Computed values

Compound & System & Theory & mag. moment on the MoF (atomic spheres, 144.28 fs) [μ_B] & mag. moment on the MoF (atomic spheres, 185.59 fs) [μ_B] & mag. moment on the MoF (atomic spheres, 240.6 fs) [μ_B] \\
\hline
F/Mo(110) at a coverage of 1.2 atoms/nm² & recoil ejection of MoF from the surface, kick along the outward normal to the group MoF as a whole with ligands that it shared with its neighbours, which has 10 Mo-Mo and 2 F-Mo bonds to the surface and whose Mo lies 1.48 Å below the highest atom, 0.84 nm² cell at 0 K, one trajectory after a recoil of 9.008 eV & r²SCAN molecular dynamics & 3.93 & 3.94 & 3.95 \\